{"formula": "Rb2VF5", "sg": "P4/mmm", "xc": "r2SCAN", "V/N [A^3/atom]": 19}
{"formula": "Ba6P3O", "sg": "Cmc2_1", "xc": "r2SCAN+rVV10", "K0 [GPa]": 30}
{"formula": "La2CoGaO6", "sg": "R-3", "xc": "r2SCANh", "V/N [A^3/atom]": 11}
{"formula": "Cu2CdGeTe2Se2", "sg": "C2", "xc": "r2SCAN", "K0 [GPa]": 57}
{"formula": "Cr2Ru", "sg": "I4/mmm", "xc": "Meep, on r2SCAN", "dense-line contrast of the mask [%]": 91.4, "mask-induced best-focus difference between two pitches [nm]": 13.9}
{"formula": "Ac5Pt2O12", "sg": "C2/m", "case": "(11-2) slab", "xc": "r2SCAN", "electron work function [eV]": 4.6}
{"formula": "Mn3Ga2Al", "sg": "P4/mmm", "case": "(110) slab", "xc": "r2SCAN", "γ_surf [J/m²]": 1.5}
{"formula": "Ga2TeSe2", "sg": "I4_1md", "xc": "r2SCAN+rVV10", "formation energy [eV atom⁻¹]": -0.6}
{"formula": "BaLu2Te4", "sg": "Pnma", "case": "gap: G0W0", "xc": "r2SCAN with the gap of G0W0 from r2SCAN, with independent particles", "highest principal refractive index n_max (λ → ∞)": 2.65, "WDD single-effective-oscillator energy Eo [eV]": 5.1}
{"formula": "In3Al5O12", "sg": "Ia-3d", "xc": "HSE06+D3", "remark": "without LO-TO splitting", "highest optical phonon frequency at Γ [cm-1]": 924}
{"formula": "GeS2", "sg": "P4_2/nmc", "xc": "r2SCAN+rVV10", "modulus of elasticity in shear [GPa]": 19, "elastic modulus [GPa]": 49, "experiment": "GeS2 (amorphous): shear modulus 8.9 GPa, Young's modulus 20 GPa"}
{"formula": "SrLu2S4", "sg": "Pnma", "xc": "HSE06", "computed minimum direct band gap [eV]": 2.71}
{"formula": "AgCdAlTe3", "sg": "C222_1", "case": "bands: hse06, direction: fastest, kelvin: 300, field: 20, length: 50", "xc": "ensemble Monte Carlo (on r2SCAN's valleys corrected by HSE06)", "peak electron drift velocity [10⁷ cm/s]": 1.50, "field required for 90% of maximum electron velocity [kV/cm]": 12, "electric field at peak electron drift velocity [kV/cm]": 16, "electron velocity roll-off from the peak field Ep to 2E_p [%]": 36, "electron drift velocity under an applied field of 20 kV/cm [10⁷ cm/s]": 1.383, "electron ⟨E⟩ at 20 kV/cm [eV]": 0.363}
{"formula": "delafossite CuGaO2", "sg": "R-3m", "xc": "r2SCAN", "total magnetic moment per atom [μB per atom]": 0.0}
{"formula": "Sr3Ni2Cu4P6", "sg": "Immm", "xc": "anisotropic Eliashberg theory in r2SCAN", "Tc (anisotropic Eliashberg, r2SCAN, any SOC correction included) [K]": 0.1}
{"formula": "ThAsTe", "sg": "P4/nmm", "xc": "r2SCAN", "theoretical density [g/cm3]": 8.68, "ΔE vs. competing phases [meV per atom]": 11, "E_coh per atom [eV atom⁻¹]": 5.05, "DOS(EF) [per eV per atom]": 0.22}